Calculated properties

DFT (PBEsol) predicts that the band of the O-H stretch of weakly hydrogen-bonded OH bonded to Si (the higher in wavenumber of 2 such; 2 modes per cell) at the reacting site before the step O-H* + Mo(NtBu)2(NMe2)2 → O-Mo(NtBu)2(NMe2)* + HNMe2 on α-cristobalite SiO$_{2}$(101) surface with 4.9 single silanol groups per nm² (lateral cell size 1.6 nm²) (remark: such values missed their lab check in r2SCAN+rVV10) has a harmonic wavenumber (intensity-weighted mean) of 3587 cm-1. optB88-vdW//rev-vdW-DF2 gives SiH$_{4}$ adsorbed on the PF$_{3}$-precovered (4.3 nm⁻²), Co/Si-terminated CoSi(100) surface (simulation cell of 1.17 nm² in the surface plane) (remark: the same calculation in rev-vdW-DF2 missed its lab check on clean surfaces) an adsorption energy (negative if bound) of -1.01 eV. DFT (r2SCAN) predicts that a Ga atom (bonded to 5 O at 1.82 to 2.03 Å) in amorphous In-Ga oxide (In:Ga = 1:5) (defect-free, quenched sample 5) (remark: such values missed their lab check; a learned potential made the glass) has a quadrupole coupling C_Q of ⁷¹Ga of -12.2 MHz and a field-gradient asymmetry η of 0.58. PBEsol on r2SCAN geometries gives Cr on Nb's site in NbSi2 (P6222) a magnetic moment of Cr of 0 μB. r2SCAN ΔSCF on r2SCAN+rVV10 geometries predicts that a surface As atom (bonded to 3 Ga and As; 0.2 Å below the adsorbate-free surface's top heavy atom) beside reacted SF6 (split into F3S (with no bond to the surface) and 3 × F (on Ga)) on bare, unpassivated (110) GaAs (adsorption density 0.74 nm⁻²) (remark: its lab check passed, but had no case like this; its calibration, in a metal, may not carry over; other products may be lower) has a core-level As 3d5/2 binding energy (from the vacuum level of the adsorbate-free surface, calibrated to one measured line) of 45.97 eV. transition-state theory on RPBE//r2SCAN+rVV10 predicts that the reaction O-H* + AlCl3 → O-AlCl2* + HCl (first ligand exchange) on chlorinated α-Al$_{2}$O$_{3}$(0001) bearing 5.1 nm⁻² terminal Cl and 5.1 nm⁻² bridging OH (periodic cell with a 1.37 nm² cross section) (remark: r2SCAN+rVV10 missed its lab check on barriers; a higher saddle may lie on the way; this method's largest rise lies between other states) has a log10 of the rate of crossing the barrier in s⁻¹ (from the gas at 1 Torr, per free site, 100 °C) of -42.4, a log10 of the rate of crossing the barrier in s⁻¹ (from the gas at 1 Torr, per free site, 200 °C) of -33.6, a log10 of the rate of crossing the barrier in s⁻¹ (from the gas at 1 Torr, per free site, 300 °C) of -27.8 and a log10 of the rate of crossing the barrier in s⁻¹ (from the gas at 1 Torr, per free site, 400 °C) of -23.7. DFT (r2SCAN) gives SrF2 (Fm-3m) (fluorite-type structure, in shear on (001) along [110], other stresses relaxed) a strain energy (at 1.4% shear strain) of 0.3 meV/atom, a strain energy (at 3.5% shear strain) of 2.0 meV/atom, a strain energy (at 7% shear strain) of 8.0 meV/atom, a strain energy (at 10.5% shear strain) of 17.9 meV/atom, a strain energy (at 14% shear strain) of 31.5 meV/atom and a strain energy (at 17.5% shear strain) of 48.4 meV/atom. r2SCAN+rVV10//rev-vdW-DF2 predicts that surface decomposition of CNH* to CN* + H* on the Al termination of Ni$_{2}$Al$_{3}$(10$\bar{1}$1) (remark: the same calculation in rev-vdW-DF2 missed its lab check) has an activation barrier from the adsorbed reactant of 1.74 eV. binary-encounter-Bethe (BEB) theory on Hartree-Fock orbitals with an ωB97M-V threshold predicts that gaseous Mg(vinyl)Cl (name: chloro(vinyl)magnesium) (remark: not checked against measurements) has a total electron-impact ionization cross section at 12 eV of 0.629 Å². DFT (r2SCAN) gives GaN (F$\bar{4}$3m) (tensile loading in the [100] direction, uniaxial stress state) (remark: past the first instability in r2SCAN) a lowest phonon frequency (over a small supercell's wavevectors without the translations, negative if imaginary, at 35% tensile strain) of -5.91 THz and a lowest phonon frequency (over a small supercell's wavevectors without the translations, negative if imaginary, at 37.5% tensile strain) of -8.72 THz. DFT (r2SCAN) predicts that Zn migration by the vacancy mechanism in cubic Y2O3 (Ia-3) (path: the lowest for long-range travel, on Y's site, paired with a vacancy of Y, charge -4) (remark: the pair may not be bound; a rival form or path lies close; it may have changed its form; not checked against measurements) has a migration barrier at a hydrostatic volume change of -1.5% of 2.307 eV. DFT (r2SCAN) predicts that Ge_In at the In core of the 30° Shockley partial dislocation in InP (F$\bar{4}$3m) (Burgers vector 1/6⟨112⟩, line along ⟨110⟩, glide plane (111), core structure: glide set, with its core atoms paired along the line, one defect per 16.7 Å of line) has a distance from Ge to its nearest atom (at the core, charge +1) of 2.36 Å, a Löwdin charge of Ge (at the core, charge +1) of 0.16 e, a distance of its best site from the core's centre (charge +1) of 0.8 Å and an excess Voronoi volume of its best site in the clean core (charge +1) of 5.0 %. r2SCAN ΔSCF predicts that an O atom (neighbours Zn at 1.91 Å (which has 4 O), In at 2.08 Å (6 O), In at 2.13 Å (6 O)) in a-In-Zn-O (cation ratio In:Zn = 1:5) (pristine structure from quench run 5) (remark: not checked against measurements; a learned potential made the glass) has a core-level O 1s binding-energy shift (relative to its element's mean in the defect-free film) of -0.50 eV. DFT (r2SCAN) gives zinc blende AlN with Mg on 16.7% of the cation sites and Ge on 16.7% of the cation sites (stress-free, one quasi-random Al32Mg8Ge8N48 cell) (remark: not checked against measurements) an energy relative to the wurtzite phase of 21.7 meV per formula unit. HSE06 on r2SCAN geometries gives an extra W atom in hydrogenated amorphous silicon nitride (SiN:H) with 20% H (Fermi level at mid-gap) (remark: not checked against measurements; the glass is a bond-switching model; no lower charge was tried) a most stable charge state of 0.00 e. harmonic transition-state theory on r2SCAN+rVV10//rev-vdW-DF2 predicts that HCOOH(ads) → HCO(ads) + OH(ads) on Ru(0001) at a p-cymene precoverage of 0.6 nm⁻² (1.59 nm² cell, cymene: p-cymene) (remark: the same calculation in rev-vdW-DF2 missed its lab check on clean surfaces' barriers; an adsorbed state may be short-lived) has a log10 of the backward rate constant in s⁻¹ (300 °C, per site at unit coverages) of 5.0.